First-principles data

| Crystal | Space group | System | Theory | Remark | E_f [eV atom⁻¹] |
|---|---|---|---|---|---|
| Hf₂AlC₃ | P3̄m1 | - | DFT (PBEsol) | - | -0.4 |
| LiCuZr4S8 | F-43m | - | DFT (PBE) | - | -1.5 |
| Zn₃Al₂S₆ | R3 | - | SevenNet-l3i5 (machine-learned potential) | - | -0.9 |
| K₅AgS₃ | P6̄2m | - | SevenNet-l3i5 (machine-learned potential) | - | -0.9 |
| IrCu₂ | P3̄m1 | - | PET-OMat-S (machine-learned potential) | - | 0.1 |
| TiW₂MoS₈ | Pmm2 | - | PBE+D3(BJ) | - | -1.0 |
| ordered Cd₀.₆₂₅Hg₀.₃₇₅Te | Pm | ordering with Pm symmetry, 54% of pairs unlike | PET-OMat-S (machine-learned potential) | - | -0.3 |
| CdPbPCl | P3m1 | - | PET-OMat-S (machine-learned potential) | doubtful: it includes the strain energy of another functional's geometry | -0.2 |
| Hf₄CAs₄ | I4/mmm | - | DFT (PBEsol) | - | -0.3 |
| PbCdTe₂ | R3m | - | revPBE | doubtful: it includes the strain energy of another functional's geometry | -0.4 |
| SnHgSeTe | R3m | - | PW91 | doubtful: it includes the strain energy of another functional's geometry | -0.2 |
| Sc5InN6 | P2/m | - | DFT (PBEsol) | - | -1.7 |
| AuCuSb₂ | P3̄m1 | - | DFT (PBE) | - | 0.0 |
| GeInGaSe₄ | I4̄m2 | - | r2SCAN meta-GGA | doubtful: it includes the strain energy of another functional's geometry | -0.3 |
| EuHfO₂Cl₂ | P4mm | - | MACE-MPA-0 (machine-learned potential) | - | -2.8 |
| ordered Ca₀.₅Sr₀.₅F₂ | R3̄m | - | r2SCAN meta-GGA | doubtful: it includes the strain energy of another functional's geometry | -4.2 |
| WCr₃O₈ | Cmmm | - | DFT (PBE) | doubtful: it includes the strain energy of another functional's geometry | -2.1 |
| In₂CS | R3̄m | - | DFT (PBEsol) | - | 0.4 |
| Fe₁₃Sn₃ | Pm3̄m | - | DFT (PBEsol) | - | 0.0 |
| Y₂PTe₂Se | P3̄m1 | - | DFT (PBEsol) | - | -0.9 |
| CsTlBr₂ | P3̄m1 | - | PET-MAD-S 1.6 (machine-learned potential) | - | -1.6 |
| TaZrTe₄ | P2/m | - | DFT (PBE) | doubtful: it includes the strain energy of another functional's geometry | -0.6 |
| Pb3S2Se | Cmcm | - | DFT (PBE) | - | -0.5 |
| ordered Zr₀.₂₅Ti₁.₇₅N | Amm2 | - | DFT (PBE) | - | -1.3 |